Crystal  Case  Theory  Remark  Result
Si0.5Ge0.5(100)-(2×1), with one H on each dimer atom  etch step (*Ge)(*GeH)(*Si)Si(OH) + H2O(g) + H2O(g) → (*Ge)(*GeH)Si(OH)2 + *SiH + H2O(g) (H2O breaking the Si-Si back bond, with a second H2O as the proton's relay), at the Si that starts bonded to O at 1.66, Si at 2.36, Ge at 2.41 and Ge at 2.47 Å, whose 2.36 Å bond breaks, 1.22 nm² cell  HSE06-D3(BJ)//r2SCAN+rVV10 with a ωB97M-V cluster correction  r2SCAN+rVV10 missed its lab check on barriers; one random arrangement of the alloy  ΔE‡ relative to the adsorbed reactants 1.68 eV; relative TS energy (separated reactants = 0) 0.80 eV; backward barrier from the surface-bound products 1.73 eV
2×1-reconstructed Si(100) with both atoms of each dimer terminated by one H apiece  reaction Si-H* + Hf(MeCp)2Me(OMe) → Si-Me* + HfH(MeCp)2(OMe) (Hf(MeCp)2Me(OMe) = methoxo(methyl)bis(methylcyclopentadienyl)hafnium), 1.18 nm² surface unit cell  ωB97M-V//r2SCAN+rVV10  r2SCAN+rVV10 missed its lab check on barriers  transition-state energy relative to the adsorbed state 1.46 eV; ETS − E(separated reactants) 0.61 eV
amorphous TiO₂ with 4.1 OH per 100 Å² of surface  reaction Mo(MeCp)(CO)2(NO) → Mo(MeCp)(CO)(NO)* + CO (Mo(MeCp)(CO)2(NO) = dicarbonyl(methylcyclopentadienyl)(nitrosyl)molybdenum), 1.46 nm² surface unit cell  rev-vdW-DF2//r2SCAN+rVV10  r2SCAN+rVV10 missed its lab check on barriers; one patch of a glass that a learned potential made  transition-state energy relative to the adsorbed state 1.39 eV; ETS − E(separated reactants) 0.58 eV
otherwise H-covered 4H-SiC(000-1)  reaction CH3Cl(g) → CH3* + Cl* (dissociative adsorption) at two neighbouring top atoms (bare C and bare C), 0.98 nm² cell  HSE06-D3(BJ)//r2SCAN+rVV10  r2SCAN+rVV10 missed its lab check on barriers; a higher saddle may lie on the way; a spin crossing wasn't calculated  forward reaction barrier from the adsorbed state 1.19 eV; saddle-point energy relative to the separated reactants 0.84 eV; backward reaction barrier 4.59 eV; overall reaction barrier, maximum energy rise from any state to a subsequent state 1.19 eV
clean (100) surface of TiN  reaction AlMe3 → AlMe2* + Me* (AlMe3 = trimethylaluminium), 1.16 nm² surface unit cell  r2SCAN+rVV10  this method missed its lab check on barriers  transition-state energy relative to the adsorbed state 1.62 eV; ETS − E(separated reactants) -0.54 eV
SiO₂(101) (α-cristobalite, 4.9 F/nm²)  etch step (*O)3SiF + ClF3(g) → (*O)2SiF2 + *OClF2 (ClF3 breaking the Si-O back bond), 1.63 nm² supercell  HSE06-D3(BJ)//r2SCAN+rVV10 with a ωB97M-V cluster correction  r2SCAN+rVV10 missed its lab check on barriers; a lower path may exist  ΔE‡ relative to the adsorbed reactants 1.03 eV; relative TS energy (separated reactants = 0) 0.80 eV; effective barrier (largest energy rise from an earlier to a later state along the pathway) 1.03 eV
Ge(100)-2×1 with the dangling bond of every dimer atom saturated by one Br  etch step (*Ge)2(*GeBr)GeBr + HBr(g) → (*Ge)2GeBr2 + *GeHBr (HBr breaking the Ge-Ge dimer bond), 1.28 nm² supercell  rev-vdW-DF2//r2SCAN+rVV10  r2SCAN+rVV10 missed its lab check on barriers  ΔE‡ relative to the adsorbed reactants 1.57 eV; relative TS energy (separated reactants = 0) 1.38 eV; ΔE‡_rev 1.00 eV; effective barrier (largest energy rise from an earlier to a later state along the pathway) 1.57 eV
clean Cu(111)  reaction HfCp(NMe2)3 → Hf(C5H5)(NMe2)2* + NMe2* (HfCp(NMe2)3 = (cyclopentadienyl)tris(dimethylamido)hafnium) at a full inhibitor layer of CF3COOH (bound by CF3COOH → C2O2F3* + ½ H2; 6.1 per nm²), less one molecule per cell,, 1.48 nm² surface unit cell  rev-vdW-DF2//r2SCAN+rVV10  not checked against measurements; a surface atom is drawn up, over an unknown barrier; from a constrained structure, not a true saddle; the adsorbed precursor is ionized, so this holds only at about one per cell; the inhibitors move aside, over an unknown barrier  transition-state energy relative to the adsorbed state 1.75 eV
otherwise clean Si0.75Ge0.25(001)-2×1  reaction Cl* + H* → HCl(g) (recombinative desorption) at neighbouring atoms of two dimers in one row (Si-Cl and Si-H), 2.41 nm² cell  r2SCAN+rVV10  this method missed its lab check on barriers; no saddle was found; one random arrangement of the alloy  ΔE‡ 2.68 eV
Ru(0001), with a full layer of H in fcc hollows  reaction SiMe3(NMe2) → SiMe3* + NMe2* (SiMe3(NMe2) = (dimethylamino)trimethylsilane), 1.01 nm² cell  r2SCAN+rVV10  this method missed its lab check on barriers  transition-state energy relative to the adsorbed state 2.35 eV; ETS − E(separated reactants) 1.65 eV
clean W(110)  reaction SiH2(NEt2)2 → SiH(NEt2)2* + H* (SiH2(NEt2)2 = bis(diethylamino)silane), 1.13 nm² surface unit cell  rev-vdW-DF2//r2SCAN+rVV10  r2SCAN+rVV10 missed its lab check on barriers; crowded by its periodic images  transition-state energy relative to the adsorbed state 0.10 eV
zinc-blende ZnS(110), with one H2S for each top Zn, a third of them split into SH and H  reaction S-H* + HfCl4 → S-HfCl3* + HCl (first ligand exchange), surface cell area 1.22 nm²  ωB97M-V//r2SCAN+rVV10  r2SCAN+rVV10 missed its lab check on barriers  forward reaction barrier from the adsorbed state 0.72 eV; saddle-point energy relative to the separated reactants -0.45 eV; backward barrier from the adsorbed products 0.05 eV; Ea,overall incl. desorption (largest energy increase from any state to a later one) 0.95 eV
bare a-HfO₂  etch step *OH + *OH → *O + H2O(g) (H2O forming from OH and a neighbouring OH; once the site has reacted with 2 HF), surface unit cell of 1.19 nm²  r2SCAN+rVV10  not checked against measurements; one patch of a glass that a learned potential made; the initial surface may have a lower form  kinetic barrier 1.58 eV; backward barrier from the adsorbed product state 0.53 eV
model of the native oxide film on cobalt, wurtzite CoO(0001) with bridging OH at a surface density of 5.7 nm⁻²  reaction Mo(CO)6 → Mo(CO)5* + CO, 1.40 nm² surface unit cell  optB88-vdW//r2SCAN+rVV10  r2SCAN+rVV10 missed its lab check on barriers; this method nearly closes the oxide's gap  transition-state energy relative to the adsorbed state 0.78 eV; ETS − E(separated reactants) 0.17 eV
amorphous Ta2O5 with 4.7 OH per nm²  reaction Ru(tmm)(CO)3 → Ru(tmm)(CO)2* + CO (Ru(tmm)(CO)3 = tricarbonyl(trimethylenemethane)ruthenium), 1.27 nm² cell  r2SCAN+rVV10  this method missed its lab check on barriers; one patch of a glass that a learned potential made; the slab has a lower form  transition-state energy relative to the adsorbed state 1.65 eV; ETS − E(separated reactants) 0.69 eV
clean C54-TiSi₂(001)  reaction [C5H4N]* + MoO2Cl2 → Cl* + [C5H4N]MoO2Cl* at a full inhibitor layer of pyridine (bound by pyridine → C5H4N* + H*; 3.8 per nm²), 1.57 nm² surface unit cell  r2SCAN+rVV10  not checked against measurements; from a constrained structure, not a true saddle; the adsorbed precursor is ionized, so this holds only at about one per cell; the slab has a lower form  transition-state energy relative to the adsorbed state 1.18 eV
clean In0.5Ga0.5P(110)  reaction AsH3(g) → AsH2* + H* (dissociative adsorption; AsH2 goes to the Ga atom and H to the P atom) at two bonded surface atoms (bare Ga and bare P), 1.36 nm² cell  r2SCAN+rVV10  this method missed its lab check on barriers; one random arrangement of the alloy  forward reaction barrier from the adsorbed state 1.03 eV; saddle-point energy relative to the separated reactants 0.38 eV; backward reaction barrier 1.36 eV
GaN(0001) with co-adsorbed H on surrounding sites  reaction AlCH3(g) + NH2* → NH(AlH(CH3))* (insertion in a surface bond) at a surface Ga atom, three-quarters of the surface atoms H-terminated, an adjacent Ga among them, A = 1.05 nm² per cell  ωB97M-V//r2SCAN+rVV10  not checked against measurements; a higher saddle may lie on the way; the surface rearranged as it relaxed  forward reaction barrier from the adsorbed state 2.34 eV; saddle-point energy relative to the separated reactants -1.27 eV; backward reaction barrier 1.97 eV
clean (110) surface of NiAl  reaction MoO2Cl2 → MoO2Cl* + Cl*, 0.92 nm² surface unit cell  RPBE//r2SCAN+rVV10  r2SCAN+rVV10 missed its lab check on barriers; a higher saddle may lie on the way; a structure isn't fully relaxed  transition-state energy relative to the adsorbed state 0.07 eV
clean GaAs(001)-c(4×4)β, strained by +3.0% in its plane  reaction 2 As (top layer) → As2(g) + a dimer vacancy (desorption of a group V dimer) at the two atoms of one dimer (bare As and bare As), middle dimer of the dimer group, 1.35 nm² slab cell  rev-vdW-DF2//r2SCAN+rVV10  not checked against measurements; for the first to leave a perfect terrace; no saddle was found  ΔE‡ 4.07 eV
amorphous Si₃N₄ surface with 4.3 NH₂ nm⁻² and 4.3 NH nm⁻²  reaction [C11H19O2]* + MoCl5 → Cl* + [C11H19O2]MoCl4 at a full inhibitor layer of 2,2,6,6-tetramethyl-3,5-heptanedione (enol) (bound by Hthd + NH2* → C11H19O2* + NH3; 1.7 per nm²), less one molecule per cell,, 1.16 nm² surface unit cell  r2SCAN+rVV10  not checked against measurements; a higher saddle may lie on the way; from a constrained structure, not a true saddle; its edge-sharing tetrahedra may be unusually reactive; one patch of a glass that a learned potential made; the adsorbed precursor is ionized, so this holds only at about one per cell; the reference layer relaxed to a lower form; the slab has a lower form  transition-state energy relative to the adsorbed state 3.65 eV
Al₂SiO₅ in the amorphous state  reaction Si-O + NH3 → Si-NH2 + H-O of one molecule with one Si-O bond, arithmetic mean across 3 typical bonds  r2SCAN+rVV10  barely checked against measurements; a learned potential made the glass; probably about 0.2 eV too low, to judge by coupled cluster on molecules; the search is unsure in glasses with a metal; at some sites the attacked bond doesn't fully break; includes the molecule's move from another atom, where it may react more easily; at some sites a higher saddle may lie on the way  ETS − E(lowest state of the molecule beside the bond) 2.53 eV
model native oxide of Cu: Cu₂O(100), bridging OH coverage 5.6 per nm²  reaction [C4H9O3P]H* + Ru(EtCp)2 → [C4H9O3P]Ru(EtCp)* + EtCpH (Ru(EtCp)2 = bis(ethylcyclopentadienyl)ruthenium) at a full inhibitor layer of butylphosphonic acid (bound by BuPO3H2 + OH* → PC4H10O3* + H2O; 5.6 per nm²), 1.43 nm² surface unit cell  r2SCAN+rVV10  not checked against measurements; a surface atom is drawn up, over an unknown barrier; crowded by its periodic images; from a constrained structure, not a true saddle  transition-state energy relative to the adsorbed state 8.52 eV
clean Mo(110)  reaction WF5* → WF4* + F* (further dissociation; following WF6 → WF5* + F*; the grafted W is bonded to four Mo of the surface), surface cell area 1.12 nm²  rev-vdW-DF2//r2SCAN+rVV10  not checked against measurements  ΔE‡ 0.13 eV; backward reaction barrier 0.76 eV